compound  symmetry  system  method  electron effective mass [electron masses]
La1 O4 Ta1  #36  +1.5% uniaxial strain along [100]  DFT-r2SCAN  1.19